{"compound": "SrTa2Ir2", "space_group": "I4/mmm", "method": "DFT (r2SCAN)", "magnetic moment per atom [Bohr magnetons per atom]": 0.00}
{"compound": "Zn0.5625Cd0.4375Se/Zn0.4375Cd0.4375Mg0.125Se on Zn0.625Cd0.375Se(001)", "method": "HSE06+SOC", "conduction band step from the first layer to the second layer [eV]": 0.0391, "valence band step from the second layer to the first layer [eV]": 0.0879, "calculated E_g(first layer) [eV]": 1.80, "calculated E_g(second layer) [eV]": 1.93}